N_O in amorphous In-Ga-Zn-O (In:Ga:Zn = 2:1:2), O site, original bond lengths 1.90 Å (Ga), 2.04 Å (In), 2.11 Å (In) / r2SCAN (remark: a learned potential made the glass; not checked against measurements, and a related check on crystals missed; one site in one model) / O-vacancy filling reaction energy vs. ½N<sub>2</sub> (q<sub>empty</sub> = 0, q<sub>filled</sub> = -1, E<sub>F</sub> at CBM, favorable below zero): 0.85 eV / O-vacancy filling reaction energy vs. ½N<sub>2</sub> (q<sub>empty</sub> = +2, q<sub>filled</sub> = -1, E<sub>F</sub> at CBM, favorable below zero): 1.36 eV
F on O's site in amorphous In-Ga-Zn oxide (In:Ga:Zn = 2:1:3), at an O site originally bonded to Zn at 1.98 Å, Zn at 2.02 Å, In at 2.07 Å, In at 2.23 Å / DD-PBE0 (remark: a learned potential made the glass; not checked against measurements; one site in one model) / O-vacancy filling reaction energy vs. ½F<sub>2</sub> (q<sub>empty</sub> = 0, q<sub>filled</sub> = +1, E<sub>F</sub> at CBM, favorable below zero): -3.79 eV / O-vacancy filling reaction energy vs. ½F<sub>2</sub> (q<sub>empty</sub> = +2, q<sub>filled</sub> = +1, E<sub>F</sub> at CBM, favorable below zero): -5.70 eV